TaWGe (space group No. 157), tantalum-site molybdenum (MoTa), substituted fraction x = 1/9
functional: DFT (LDA)
remark: doubtful: it includes the strain energy of another functional's geometry
substitution energy: 0.81 eV

pyrochlore indium germanate, indium-site rhenium (ReIn), substituted fraction x = 1/8
functional: r2SCAN+D3(BJ)
substitution energy: 3.68 eV

SbTe (space group No. 164), antimony-site manganese (MnSb) (site 1 of 3), substituted fraction x = 1/18
functional: r2SCAN+rVV10
remark: doubtful
substitution energy: -0.63 eV

Li$_{4}$SO$_{3}$H$_{4}$ (space group No. 6)
functional: DFT-PBEsol
orientationally averaged effective hole mass (harmonic average): 1.128 m₀
highest phonon frequency at q = 0 for the cell used in the calculation: 3596 cm-1

Co$_{2}$MgSi (space group No. 71)
functional: SevenNet-l3i5 (machine-learned potential)
shear modulus (VRH average): 13.30 GPa
VRH Young's modulus: 38.88 GPa
isotropic Poisson ratio (VRH): 0.461
v$_{L}$ (polycrystal): 5.505 km/s
polycrystalline shear wave velocity: 1.481 km/s
Θ$_{D}$ (elastic): 221.9 K

4H-germanium (space group No. 194)
functional: r2SCAN+rVV10
theoretical largest E$_{g}$ near the Fermi energy: 0.271 eV
theoretical energy gap between occupied and unoccupied states: 0.271 eV

Co$_{4}$Fe$_{4}$PdPt$_{3}$Ni$_{4}$ (space group No. 12)
functional: hybrid DFT (HSE06)
net spin moment: 1.60 μB/atom

TaFe$_{4}$Al$_{3}$ (space group No. 123)
functional: hybrid DFT (HSE06)
mean density of states in a window of roughly ±0.4 eV centred on E$_{F}$: 0.362 states/eV per atom
spin polarization P close to the Fermi level: -25.42 %
highest spin magnetic moment among all atomic sites: 2.635 Bohr magnetons

KNaSmNbO5 (space group P4/nmm), (100) surface, 5.6 Å film
functional: hybrid DFT (HSE06)
electron affinity (EA): 1.83 eV

RuIr (space group P-3m1)
functional: PET-OMat-S (machine-learned potential)
ΔE$_{f}$: -0.02 eV per atom

SnGe$_{2}$N$_{4}$ (space group No. 122), neutral nitrogen vacancy (VN), supercell size: 28 atoms
functional: DFT-PBEsol
remark: doubtful: the moment doesn't fit the electron count, so bands are partly filled on this k-mesh
net magnetic moment of the simulation cell (spin only): 0.731 Bohr magnetons
highest spin magnetic moment among all atomic sites: 0.057 Bohr magnetons

spinel MgV$_{2}$O$_{4}$ (space group No. 227)
functional: PBEsol+DMFT
remark: not the ground state
maximum long-time d-shell magnetic moment in the paramagnetic phase: 1.912 Bohr magnetons
highest instantaneous on-site magnetic moment of the d electrons: 2.136 Bohr magnetons

CaHgO$_{2}$ (11$\bar{2}$0) (space group No. 166), t$_{film}$ = 3.6 Å
functional: DFT-PBEsol
ionisation energy: 5.62 eV

BeZnGe2As4 (space group I-42m)
functional: PET-MAD-S 1.6 (machine-learned potential)
elastic modulus C$_{44}$: 58.07 GPa
isotropic Poisson ratio (VRH): 0.225
v$_{L}$ (polycrystal): 5.024 km/s
polycrystalline shear wave velocity: 2.994 km/s
Θ$_{D}$ (elastic): 356.4 K

ordered W$_{0.375}$Mo$_{0.625}$ (space group No. 99), neutral antisite tungsten on the molybdenum sublattice (WMo) (site 1 of 4), supercell size: 32 atoms
functional: DFT-PBEsol
mean density of states in a window of roughly ±0.4 eV centred on E$_{F}$: 0.604 states/eV per atom

TiPtS$_{4}$ (space group No. 164), neutral antisite titanium on the platinum sublattice (TiPt), supercell size: 24 atoms
functional: GFN1-xTB (tight binding)
remark: doubtful: it relaxed to a cell whose proportions differ from the given one's by over 8%
mean density of states in a window of roughly ±0.4 eV centred on E$_{F}$: 1.174 states/eV per atom